Simulation summary

ScNiGa5 [P4/mmm], (102) surface, no spin / r2SCAN / electron work function 4.3 eV
Th3GeSi [Cmmm], (311)-oriented surface / r2SCAN / electron work function 3.2 eV
MgTa2N3 [P63/mcm], (11-20) surface / r2SCAN / electron work function 3.5 eV
Co5Fe2 [C2/m], (31-1)-oriented surface / r2SCAN / electron work function 4.8 eV
Pt3Co [Pm-3m], (111)-oriented surface / r2SCAN / electron work function 5.3 eV
Ir3Si2 [P-3m1], (11-20)-oriented surface / r2SCAN / electron work function 5.1 eV
Cr2Se3 (chromium sesquiselenide) [P-31c], (11-20)-oriented surface / r2SCAN / electron work function 5.6 eV
BaCd4Ge3 [P4/mmm], (110) surface / r2SCAN / electron work function 3.5 eV
Hf5Si3 [P63/mcm], (10-11)-oriented surface / r2SCAN / electron work function 3.6 eV
CoMoP [Pnma], (112)-oriented surface / r2SCAN / electron work function 4.6 eV
Y4BiTe3 [I4/mmm], (100) surface / r²SCAN+rVV10 / electron work function 2.9 eV
HfAsTe [Immm], (011) surface / r²SCAN+rVV10 / electron work function 5.0 eV
Ni7Co4Fe [P-1], (001)-oriented surface / r2SCAN / electron work function 5.0 eV
Rh2Ge3 [R-3c], (11-20)-oriented surface / r2SCAN / electron work function 4.5 eV
Ir2Ni3 [R-3m], (01-18)-oriented surface / r2SCAN / electron work function 4.9 eV
Al3FeMn2 [P4/mmm], (110)-oriented surface / r2SCAN / electron work function 4.5 eV
Fe7Co2 [P-3m1], (12-33) surface / r2SCAN / electron work function 4.2 eV
CuAl2-type iron hemiboride, (112)-oriented surface / r2SCAN / electron work function 4.0 eV [expt.: Fe2B (I4/mcm): work function 3.3 eV]
SmRh2Ge2 [I4/mmm], (103) surface / r2SCAN / electron work function 4.2 eV
CoSc2 [I4/mcm], (211)-oriented surface / r2SCAN / electron work function 3.0 eV
Mn3Al10 [P63/mmc], (10-10) surface / r2SCAN / electron work function 4.5 eV
Ni7Mg2 [C2/m], (001)-oriented surface / r2SCAN / electron work function 4.5 eV
NiDyGe [Pnma], (101)-oriented surface, spin-unpolarized / r2SCAN / electron work function 3.0 eV
AgY3 [Pnma], (111)-oriented surface / r2SCAN / electron work function 3.0 eV